First-principles data

According to r2SCAN, thulium cobalt germanide (TmCoGe) (Pnma) has a ⟨q_Bader⟩(Tm) of 1.54 e, a ⟨q_Bader⟩(Co) of -0.53 e and a ⟨q_Bader⟩(Ge) of -1.01 e.
According to r2SCAN, the Tb-Mn-Al compound TbMn4Al8 (I4/mmm) has an E_f of -0.37 eV per atom.
At the r2SCAN level, the Y-Mg-Zn compound Y5MgZn4 (P4/mmm) shows a ρ × λ (worst axis) of 22.7 ×10⁻¹⁶ Ω m².
At the r2SCAN level, the Ca-La-Ni compound CaLaNi (Cmcm) shows a real relative permittivity (n² − k²) at 633 nm of -7.1 and an Im(ε) at 633 nm of 14.